r2SCAN gives a neutral In_{Sb} center in InAlSbBi [R3m, no. 160] (28-atom simulation cell, with respect to the elemental phases) (remark: doubtful: it includes the strain energy of another functional's geometry) an E_form of 1.74 eV. PBEsol gives a neutral Si vacancy (site 1 of 2) in kyanite (Al2SiO5) [P-1] (32-atom cell, from the pure elements) an E_form of 15.22 eV. r2SCAN+D3(BJ) gives a neutral V_{S} center in Zn2SSe [P3m1, no. 156] (36-atom simulation cell, with respect to the elemental phases) an E_form of 4.37 eV. PBE gives a neutral V_{S} center in ZnCdSSe [Pmm2, no. 25] (32-atom simulation cell, with respect to the elemental phases) an E_form of 2.61 eV. PBEsol predicts that a neutral N vacancy (next to 6 Mo) in TiMo3N4 [P63/mmc] (32-atom cell, from the pure elements) has an E_form of 2.18 eV. PBEsol gives a neutral Si_{i} center in Y3Si2I [P-3m1, no. 164] (24-atom simulation cell, with respect to the elemental phases) an E_form of 0.10 eV. PBE gives a neutral W-on-Mo antisite (site 2 of 3) in WMo3S6Se2 [P3m1] (36-atom cell, from the pure elements) (remark: doubtful: it includes the strain energy of another functional's geometry) an E_form of 0.09 eV. r2SCAN gives a neutral V_{P} center (next to 1 Mo, 2 Ta and 3 W) in MoWTa2P4 [Cm, no. 8] (24-atom simulation cell, with respect to the elemental phases) an E_form of 3.68 eV.